DFT results

formula & symmetry & case & theory & E_f [eV per atom] \\
\hline
Zr2TeO7 & P21/c & - & r2SCAN meta-GGA & -2.6 \\
AgCuSe & C2/m & - & r2SCAN meta-GGA & -0.1 \\
SbB4Br4 & P4/nnc & - & r2SCAN+rVV10 & -0.2 \\
V2W3Hg & P4/nmm & - & r2SCAN meta-GGA & 0.0 \\
Gd15CuO24 & R-3 & - & r2SCAN meta-GGA & -3.5 \\
Hf5Pd3 & P4/mmm & - & r2SCAN meta-GGA & -0.5 \\
CuCo2O4H & P321 & without spin polarization & r2SCAN+U & -1.1 \\
K2Y5Bi4Se2 & R-3m & - & r2SCAN+rVV10 & -1.3 \\
La3ThO6I & Cmcm & - & r2SCAN meta-GGA & -3.6 \\
LiMgRuIrSi2 & P2221 & - & r2SCAN meta-GGA & -0.6 \\
BeSiN2 & P-4m2 & - & r2SCAN meta-GGA & -1.4 \\
LaZr2N3 & P-3m1 & - & r2SCAN meta-GGA & -1.8 \\
In12Ga11Si2P23 & P1 & - & r2SCANh & -0.4 \\
K10NaLa9H2O18 & C2/m & - & r2SCAN meta-GGA & -2.6 \\
ZnMoN2 & R3m & - & r2SCAN meta-GGA & -0.4 \\
Sr3AlSb3 & Cmce & - & r2SCAN+rVV10 & -1.1 \\
CaPt3Ti4O12 & Im-3 & - & HSE06 hybrid DFT & -2.3 \\
CoNiBeSi & P21 & - & r2SCAN meta-GGA & -0.4 \\
SrHgS2 & R-3m & - & r2SCAN meta-GGA & -1.3 \\
Zn2Ti3O8 & Pmn21 & - & r2SCAN meta-GGA & -2.8 \\
CaLaSb2 & R-3m & - & r2SCAN meta-GGA & -1.2 \\
AgVMoTeO8 & C2 & - & r2SCAN meta-GGA & -1.7 \\
InSn2S4 & Cmmm & - & r2SCAN meta-GGA & -0.5 \\
Ca2Pb3V3O12F & P63/m & without spin polarization & r2SCAN meta-GGA & -2.6 \\